First-principles data

crystal & symmetry & case & method & electronic DOS in a window of about ±0.4 eV centered on the Fermi energy [states/eV per atom] \\
\hline
Zr$_2$C & No. 227 & lattice fixed to that of Ti$_2$C & rMS-RPBEl & 0.551 \\